First-principles data

With HSE06 hybrid DFT, we obtain for a complex of the fluorine interstitial and boron at the silicon position in 4H-SiC (4H polytype, charge -1, spin 1/2, on the quasi-cubic site of Si, about C1 symmetry, nucleus: C with 3 Si at 1.80 to 1.83 Å and 1 F at 1.90 Å, with the most spin) (remark: this charge is never the stable one) an isotropic ¹³C hyperfine coupling a of 70.1 MHz, an axial ¹³C hyperfine coupling b (A∥ = a + 2b) of 57.9 MHz, a net spin on the atom (in its Voronoi cell) of 0.602 electrons, a net s spin on the atom (in its PAW sphere) of 0.021 electrons and a net p spin on the atom (in its PAW sphere) of 0.318 electrons. With PBEsol on HSE06 geometries, we obtain for a substitutional gallium dopant in C in Fd-3m, No. 227 (charge +1, spin 1, about C3v symmetry, nucleus: C with 4 C at 1.51 to 1.56 Å, 1.51 Å from the atom with the most spin, mean of 6 alike) (remark: probably depends on the cell's size) an isotropic ¹³C hyperfine coupling a of -1.95 MHz, an axial ¹³C hyperfine coupling b (A∥ = a + 2b) of 1.45 MHz and a net spin on the atom (in its Voronoi cell) of 0.024 electrons.